DFT results

Compound & System & Functional & Remark & Result \\
\hline
hydrogen interstitial defect in amorphous In-Ga-Zn oxide of metal composition In:Ga:Zn = 3:2:1 & averaged over the O sites of 3 In + 1 Ga type & r²SCAN & a learned potential made the glass; not checked against measurements & relative energy with respect to the average oxygen site, charge +1 0.17 eV \\
an O vacancy in amorphous In-Ga oxide (In:Ga = 2:1) & mean over O sites bonded to 2 In + 1 Ga & r²SCAN & a learned potential made the glass; not checked against measurements & relative energy with respect to the average oxygen site, charge +2 0.03 eV \\
low-density a-InGaZnO4 (4.75 g/cm³) with interstitial H & O bonded to In ×1, Ga ×1 and Zn ×2, mean of such sites & r²SCAN & a learned potential made the glass; not checked against measurements & relative energy with respect to the average oxygen site, charge +1 0.21 eV \\
hydrogen interstitial defect in amorphous In-Ga-Zn oxide of metal composition In:Ga:Zn = 4:1:1 & O bonded to In ×1, Ga ×1 and Zn ×1, mean of such sites & r²SCAN & a learned potential made the glass; not checked against measurements & relative energy with respect to the average oxygen site, charge +1 -0.07 eV \\
interstitial H in amorphous In-Ga-Zn oxide (In:Ga:Zn = 1:1:4) & mean over O sites bonded to 4 Zn & r²SCAN & a learned potential made the glass; not checked against measurements & relative energy with respect to the average oxygen site, charge +1 -0.06 eV \\
H_i in a-In-Zn-O (In:Zn = 1:5) & averaged over the O sites of 1 In + 2 Zn type & r²SCAN & a learned potential made the glass; not checked against measurements & relative energy with respect to the average oxygen site, charge +1 -0.25 eV \\
H_i in a-In-Ga-O (In:Ga = 1:2) & average over O sites having 3 In–O bonds & r²SCAN & a learned potential made the glass; not checked against measurements & relative energy with respect to the average oxygen site, charge +1 -0.23 eV \\
H_i in a-Ga-Zn-O (Ga:Zn = 5:1) & average over O sites having 2 Ga–O bonds & r²SCAN & a learned potential made the glass; not checked against measurements & relative energy with respect to the average oxygen site, charge +1 -0.44 eV \\
hydrogen interstitial defect in amorphous In-Ga-Zn oxide of metal composition In:Ga:Zn = 1:4:1 & averaged over the O sites of 3 Ga + 1 Zn type & r²SCAN & a learned potential made the glass; not checked against measurements & relative energy with respect to the average oxygen site, charge +1 0.28 eV \\
hydrogen interstitial defect in amorphous In-Ga-Zn oxide of metal composition In:Ga:Zn = 2:2:1 & averaged over the O sites of 2 In + 2 Ga type & r²SCAN & a learned potential made the glass; not checked against measurements & relative energy with respect to the average oxygen site, charge +1 0.23 eV \\
V_O defect in amorphous In-Ga-Zn oxide, In/Ga/Zn = 5/1/3 & averaged over the O sites of 2 In + 1 Ga type & r²SCAN & a learned potential made the glass; not checked against measurements & relative energy with respect to the average oxygen site, charge +2 0.17 eV \\
V_O in a-In-Zn-O (In:Zn = 1:1) & average over O sites having 4 Zn–O bonds & r²SCAN & a learned potential made the glass; not checked against measurements & relative energy with respect to the average oxygen site, charge +2 -0.19 eV \\
an O vacancy in amorphous Ga-Zn oxide (Ga:Zn = 1:1) & mean over O sites bonded to 2 Ga + 2 Zn & r²SCAN & a learned potential made the glass; not checked against measurements & relative energy with respect to the average oxygen site, charge +2 -0.21 eV \\
hydrogen interstitial defect in amorphous In-Ga-Zn oxide of metal composition In:Ga:Zn = 5:1:6 & averaged over the O sites of 3 In + 1 Ga type & r²SCAN & a learned potential made the glass; not checked against measurements & relative energy with respect to the average oxygen site, charge +1 0.12 eV \\
hydrogen interstitial defect in amorphous In-Ga-Zn oxide of metal composition In:Ga:Zn = 1:1:2 & averaged over the O sites of 2 In + 2 Zn type & r²SCAN & a learned potential made the glass; not checked against measurements & relative energy with respect to the average oxygen site, charge +1 0.01 eV \\
hydrogen interstitial defect in amorphous In-Ga-Zn oxide of metal composition In:Ga:Zn = 2:1:2 & averaged over the O sites of 3 In + 1 Zn type & r²SCAN & a learned potential made the glass; not checked against measurements & relative energy with respect to the average oxygen site, charge +1 0.10 eV \\